First-principles data

wurtzite CdO, H_i (q = 0) center, 36-atom host supercell
functional: PBEsol
calculated electronic gap between occupied and empty levels: 0.000 eV

Cu3 Ga1 In2 Se6 in P-4m2, #115
functional: PBEsol
calculated electronic gap between occupied and empty levels: 0.000 eV